Simulation summary

Q: What does PET-OMat-S (machine-learned potential) give for WTiLi₂O₆ (space group R3)?
A: The second-order elastic constant C44 is 15.30 GPa, the Poisson's ratio ν_H in the Hill approximation is 0.320, the longitudinal wave velocity of the polycrystalline aggregate is 5.042 km s⁻¹, the transverse sound velocity v_t of the polycrystalline aggregate is 2.592 km s⁻¹ and the Debye temperature Θ_D from the average sound velocity is 389.0 K.

Task: estimate the PET-OMAD-S (machine-learned potential) result for InLa₆Mg (space group P4/mmm).
Answer: second-order elastic constant C44 13.60 GPa

Task: estimate the MACE-MPA-0 (machine-learned potential) result for AlCuPt (space group P3m1).
Answer: second-order elastic constant C44 55.00 GPa, Poisson's ratio ν_H in the Hill approximation 0.352, longitudinal wave velocity of the polycrystalline aggregate 4.387 km s⁻¹, transverse sound velocity v_t of the polycrystalline aggregate 2.095 km s⁻¹ and Debye temperature Θ_D from the average sound velocity 288.8 K

Task: estimate the PBE+D3(BJ) result for hafnium silicon selenide (space group P4/nmm).
Answer: second-order elastic constant C44 99.97 GPa and Poisson's ratio ν_H in the Hill approximation 0.218

Task: estimate the MACE-MPA-0 (machine-learned potential) result for lithium indate (space group R3̄m).
Answer: second-order elastic constant C44 29.46 GPa, Poisson's ratio ν_H in the Hill approximation 0.302, longitudinal wave velocity of the polycrystalline aggregate 5.171 km s⁻¹, transverse sound velocity v_t of the polycrystalline aggregate 2.752 km s⁻¹ and Debye temperature Θ_D from the average sound velocity 407.8 K

Task: estimate the PET-OMAD-S (machine-learned potential) result for Pb₅C₄Ge (space group R3m).
Answer: second-order elastic constant C44 19.66 GPa, Poisson's ratio ν_H in the Hill approximation 0.348, longitudinal wave velocity of the polycrystalline aggregate 3.341 km s⁻¹, transverse sound velocity v_t of the polycrystalline aggregate 1.612 km s⁻¹ and Debye temperature Θ_D from the average sound velocity 197.1 K

Q: What does DFT (LDA) give for GeBiSbTe₄ (space group R3m)?
A: The second-order elastic constant C44 is 36.87 GPa.

Task: estimate the MACE-MPA-0 (machine-learned potential) result for NbSrO₂S (space group P4/mmm).
Answer: second-order elastic constant C44 24.37 GPa, Poisson's ratio ν_H in the Hill approximation 0.311, longitudinal wave velocity of the polycrystalline aggregate 6.231 km s⁻¹, transverse sound velocity v_t of the polycrystalline aggregate 3.266 km s⁻¹ and Debye temperature Θ_D from the average sound velocity 425.8 K

Q: What does PET-MAD-S 1.6 (machine-learned potential) give for Ga₄YN₅ (space group R3̄m)?
A: The second-order elastic constant C44 is 101.0 GPa, the Poisson's ratio ν_H in the Hill approximation is 0.291, the longitudinal wave velocity of the polycrystalline aggregate is 7.294 km s⁻¹, the transverse sound velocity v_t of the polycrystalline aggregate is 3.961 km s⁻¹ and the Debye temperature Θ_D from the average sound velocity is 603.0 K.

Task: estimate the DFT (LDA) result for TaZn3 (space group Pm-3m).
Answer: second-order elastic constant C44 129.8 GPa, Poisson's ratio ν_H in the Hill approximation 0.255, longitudinal wave velocity of the polycrystalline aggregate 5.216 km s⁻¹, transverse sound velocity v_t of the polycrystalline aggregate 2.992 km s⁻¹ and Debye temperature Θ_D from the average sound velocity 413.0 K

Task: estimate the DFT (r2SCAN) result for rock-salt NbC (space group Fm-3m) (on the lattice of NbN).
Answer: second-order elastic constant C44 188.7 GPa, Poisson's ratio ν_H in the Hill approximation 0.240, longitudinal wave velocity of the polycrystalline aggregate 9.260 km s⁻¹, transverse sound velocity v_t of the polycrystalline aggregate 5.415 km s⁻¹ and Debye temperature Θ_D from the average sound velocity 810.5 K
In experiments on unstrained NbC (NaCl type, Fm-3m), the Debye temperature is 761 K (calorimetric). In experiments on unstrained NbC (cubic, Fm-3m), the Poisson's ratio is 0.22 (293 K). In experiments on unstrained NbC (rock salt, Fm-3m), the C44 is 150 GPa (single crystal).

Q: What does PET-MAD-S 1.6 (machine-learned potential) give for AlIn₂P₂As (space group P3m1) (on the lattice of Ga2AlP2As)?
A: The second-order elastic constant C44 is 25.49 GPa.

Task: estimate the MACE-MPA-0 (machine-learned potential) result for GaB₂N₂P (space group P3m1) (on the lattice of AlB2N2P).
Answer: second-order elastic constant C44 86.89 GPa, Poisson's ratio ν_H in the Hill approximation 0.316, longitudinal wave velocity of the polycrystalline aggregate 8.827 km s⁻¹, transverse sound velocity v_t of the polycrystalline aggregate 4.576 km s⁻¹ and Debye temperature Θ_D from the average sound velocity 722.5 K

Q: What does PET-OMAD-S (machine-learned potential) give for NbSiC₂ (space group P3m1)?
A: The second-order elastic constant C44 is 32.27 GPa.

Q: What does PET-OMat-S (machine-learned potential) give for Ni₃Co₃Li₂C₂ (space group P4̄m2)?
A: The second-order elastic constant C44 is 53.37 GPa.

Q: What does DFT (PBEsol) give for zirconium(III) nitride (space group Fm3̄m) (on the lattice of TiN)?
A: The second-order elastic constant C44 is 136.9 GPa, the Poisson's ratio ν_H in the Hill approximation is 0.324, the longitudinal wave velocity of the polycrystalline aggregate is 10.48 km s⁻¹, the transverse sound velocity v_t of the polycrystalline aggregate is 5.343 km s⁻¹ and the Debye temperature Θ_D from the average sound velocity is 847.5 K.
Experiment gives unstrained ZrN (B1, Fm-3m) a Debye temperature of 515 K (calorimetric, computed per mole of metal atoms, not per mole of all atoms, low-temperature specific heat).